| compound | system | functional | remark | ¹⁷O quadrupole coupling C_Q (eQV_zz/h) [MHz] |
|---|---|---|---|---|
| amorphous InGaZnO4 of low density (5.53 g/cm³) | O atom (bonded to 1 Ga and 2 Zn; 3.54 Å from the defect) at an O vacancy holding one H (charge -1; as H on metal; the missing O was bonded to 1 In, 2 Ga and 1 Zn; nearest metals Ga at 1.8 Å, In at 2.5 Å, Ga at 2.5 Å, Zn at 2.7 Å and Zn at 2.9 Å) | HSE06 on r2SCAN geometries | such values missed their lab check; a learned potential made the glass; it may ionize in a larger cell; metals trap two of the electrons, and in HSE06 such forms are almost never as stable as charge +1; includes a lasting rearrangement of the glass | -4.91 |